Computed values

SnZnSe₂ (P4mm, No. 99) by rev-vdW-DF2 (remark: doubtful: the cell is unstable against strain in DFT) → single-crystal elastic constant C11 36.55 GPa, single-crystal elastic constant C12 115.0 GPa, single-crystal elastic constant C13 9.35 GPa, single-crystal elastic constant C33 28.10 GPa, single-crystal elastic constant C44 -3.09 GPa
Co₂NBr (P-4m2, No. 115), at the lattice parameters of Co₂NCl by PET-MAD-S 1.6 (machine-learned potential) → single-crystal elastic constant C11 270.1 GPa, single-crystal elastic constant C12 84.92 GPa, single-crystal elastic constant C13 161.5 GPa, single-crystal elastic constant C33 316.4 GPa, single-crystal elastic constant C44 -21.21 GPa
WFeCo₃Cu₃ (P-4m2, No. 115) by EAM (force field) → single-crystal elastic constant C11 136.7 GPa, single-crystal elastic constant C12 188.2 GPa, single-crystal elastic constant C13 129.0 GPa, single-crystal elastic constant C33 156.3 GPa, single-crystal elastic constant C44 84.55 GPa
InCuPtSn (F-43m, No. 216) by SevenNet-l3i5 (machine-learned potential) → single-crystal elastic constant C11 87.75 GPa, single-crystal elastic constant C12 116.8 GPa, single-crystal elastic constant C44 -45.38 GPa